Calculated properties

Calculations on NaCdI3 (R-3) ((0001) in-plane biaxial strain of +2%) with GLLB-SC yield a calculated band gap of 3.9 eV.
With GGA-PBEsol, we obtain for Na2CuSbS4 (Amm2) (+3% (001) biaxial strain, out-of-plane dimension fixed) a calculated band gap of 0.0 eV.